Task: estimate the GGA-PBEsol result for Hf2Al (I4/mmm).
Answer: min. optical phonon freq. at Γ (imag. as negative) 127.9 cm⁻¹